First-principles data

According to rev-vdW-DF2, SiHCl₃* → SiHCl₂* + Cl* on Rh(111) (remark: this method missed its lab check; it probably has a faster way to split) has a forward barrier Ea,fwd, referenced to the adsorbed reactant of 0.29 eV and a transition-state energy referenced to the vapor-phase reactant of -0.25 eV.

At the optB88-vdW//rev-vdW-DF2 level, the reaction Ru(dmbd)(CO)3* → Ru(dmbd)(CO)2* + CO* on Ru(0001) precovered with 0.6 dmbd per nm² (1.59 nm² cell, dmbd: 2,3-dimethylbutadiene) (remark: the same calculation in rev-vdW-DF2 missed its lab check on clean surfaces' barriers; a ligand is bound by another atom than usual) shows a forward barrier Ea,fwd, referenced to the adsorbed reactant of 0.29 eV.